DFT results

compound	space group	system	theory	remark	formation enthalpy [eV]
TaZrN₂	P-6m2	neutral tantalum-on-zirconium antisite, 36-atom simulation cell, with respect to the elemental phases	DFT-PBEsol	-	1.38
Ga₈In₂As₅Sb₅	P1	neutral missing arsenic atom (site 5 of 5), 40-atom simulation cell, with respect to the elemental phases	WC	doubtful: it includes the strain energy of another functional's geometry	1.94
Ta2NbC3	P-3m1	neutral C interstitial, 24-atom cell, from the pure elements	DFT (r2SCAN)	-	5.44
AlTaO4	C2/m	neutral Ta-on-Al antisite, 36-atom cell, from the pure elements	LAK	doubtful: it includes the strain energy of another functional's geometry	3.62
AlTi₄C₂As	P-6m2	neutral aluminum-on-arsenic antisite, 32-atom simulation cell, with respect to the elemental phases	DFT-PBEsol	-	0.96
GeSi3O8	Cmmm	neutral O vacancy (site 1 of 3), 24-atom cell, from the pure elements	DFT-PBEsol	-	5.28
CuAu-ordered InCuSe₂	-	neutral copper self-interstitial, 32-atom simulation cell, with respect to the elemental phases	PET-OMat-S (machine-learned potential)	-	1.32
SnSrP	P4/nmm	neutral missing strontium atom, 24-atom simulation cell, with respect to the elemental phases	PET-MAD-S 1.6 (machine-learned potential)	-	5.03
GaIn₃Se₃S	P3m1	neutral gallium-on-sulfur antisite, 32-atom simulation cell, with respect to the elemental phases	r2SCAN+D4	doubtful: it includes the strain energy of another functional's geometry	3.69
zircon (ZrSiO₄)	-	neutral silicon-on-zirconium antisite, 36-atom simulation cell, with respect to the elemental phases	DFT-PBEsol	-	6.57
LaB₆	Pm-3m	neutral missing boron atom, in the lanthanum-rich limit, using a cell of 28 atoms	r2SCAN+rVV10	doubtful: it includes the strain energy of another functional's geometry	2.85
In₄P₃Sb	Amm2	neutral missing indium atom (next to 3 P and 1 Sb), 32-atom simulation cell, with respect to the elemental phases	MACE-MPA-0 (machine-learned potential)	-	1.65
rutile-type IrO₂	-	neutral oxygen self-interstitial, in the oxygen-rich limit, using a cell of 24 atoms	DFT-PBE	-	3.49
LiF	-	neutral missing fluorine atom, in the lithium-rich limit, using a cell of 54 atoms	DFT (LDA)	doubtful: it includes the strain energy of another functional's geometry	1.15
ZnCdSSe	Pmm2	neutral missing sulfur atom, +0.75% biaxial strain in the (100) plane ({100} in the parent tetragonal cell), 32-atom supercell, referenced to the pure elements	revPBE+D3(BJ)	doubtful: it includes the strain energy of another functional's geometry	3.11
cubic CsI	-	neutral iodine self-interstitial, in the cesium-rich limit, using a cell of 32 atoms	PBE+D3(BJ)	doubtful: it includes the strain energy of another functional's geometry	4.39
CdMgSSe	P3m1	neutral missing cadmium atom, 36-atom simulation cell, with respect to the elemental phases	rev-vdW-DF2	doubtful: it includes the strain energy of another functional's geometry	3.19
Mg2PtO4	Imma	neutral Mg vacancy (4-fold site), 28-atom cell, from the pure elements	DFT (LDA)	doubtful	7.48
CuGaSSe	I212121	neutral Ga-on-S antisite, 32-atom cell, from the pure elements	DFT-PBE	doubtful: it includes the strain energy of another functional's geometry	2.51
GaN	-	neutral missing gallium atom, in the nitrogen-rich limit, using a cell of 36 atoms	DFT-PBE	-	6.02
ZrHf₃C₄	Cmmm	neutral missing carbon atom (next to 4 Hf and 2 Zr), 32-atom simulation cell, with respect to the elemental phases	vdW-DF-C09	doubtful: it includes the strain energy of another functional's geometry	1.59
AgZnPt₂	P4/mmm	neutral missing platinum atom, 32-atom simulation cell, with respect to the elemental phases	DFT-PBEsol	-	1.36
BiPd	P63/mmc	neutral Bi vacancy, 32-atom cell, Pd-rich	DFT-PBEsol	-	1.66
MnNiAl2	P4/mmm	neutral Mn-on-Ni antisite, 32-atom cell, from the pure elements	r2SCAN+rVV10	doubtful: it includes the strain energy of another functional's geometry	0.71
Zn₃MgO₄	Pmm2	neutral missing oxygen atom (next to 2 Mg and 2 Zn), 32-atom simulation cell, with respect to the elemental phases	MACE-MPA-0 (machine-learned potential)	-	5.32
ScAl3O6	R3	neutral Al vacancy (site 3 of 3), 40-atom cell, from the pure elements	r2SCAN+rVV10	-	12.78
Sn₂GeSiO₈	Cmm2	neutral missing oxygen atom (site 3 of 4), 24-atom simulation cell, with respect to the elemental phases	MACE-MPA-0 (machine-learned potential)	-	3.90
half-Heusler SnNiTi	-	neutral missing tin atom, 24-atom simulation cell, with respect to the elemental phases	DFT-PBEsol	-	4.87
Al₅P₃As₂	Cm	neutral missing arsenic atom (site 2 of 2), 30-atom simulation cell, with respect to the elemental phases	WC	doubtful: it includes the strain energy of another functional's geometry	3.53
AlBa₃As₃	Cmce	neutral interstitial lithium, 28-atom simulation cell, with respect to the elemental phases	DFT-PBE	-	0.41
Al₆Se₅S	Cm	neutral selenium self-interstitial, 36-atom simulation cell, with respect to the elemental phases	DFT (LDA)	doubtful: it includes the strain energy of another functional's geometry	-0.55
Al₃Ga₄InSb₆As₂	Pm	neutral missing aluminum atom (next to 2 As and 2 Sb), 32-atom simulation cell, with respect to the elemental phases	DFT (LDA)	doubtful: it includes the strain energy of another functional's geometry	2.58